Computed values

vdW-DF3-opt1 gives TiNb$_{2}$TaC$_{4}$ (P4/mmm) a density of states within about 0.4 eV of the Fermi level of 0.332 states/eV per atom.
PBEsol gives neutral interstitial Ti ($\mathrm{Ti_{i}}$) in TiNbC (R3m) (24-atom supercell) a density of states within about 0.4 eV of the Fermi level of 0.623 states/eV per atom.
HSE06 gives In2GaSb3 (C2/m) a density of states within about 0.4 eV of the Fermi level of 0.304 states/eV per atom.
PBEsol gives an Al-on-Ni substitution ($\mathrm{Al_{Ni}}$) in TiNiAg (I4mm) (1/9 substitution) a density of states within about 0.4 eV of the Fermi level of 0.590 states/eV per atom.
optPBE-vdW gives BaRh$_{2}$Zn$_{2}$ (I4/mmm) a density of states within about 0.4 eV of the Fermi level of 0.561 states/eV per atom.
HSE06 gives a neutral In vacancy (11-fold site) in YbCoIn5 (P4/mmm) (28-atom cell) (remark: doubtful) a density of states within about 0.4 eV of the Fermi level of 0.405 states/eV per atom.
r2SCAN+D3(BJ)-ATM gives a vanadium-on-Hf substitution in ScHfZr$_{6}$ (Amm2) (1/4 substitution) a density of states within about 0.4 eV of the Fermi level of 0.921 states/eV per atom.
r2SCAN predicts that Pd substituting for Ir (12-fold site) in Hf3Ir5B2 (P4/mbm) (5% Pd) has a density of states within about 0.4 eV of the Fermi level of 0.304 states/eV per atom.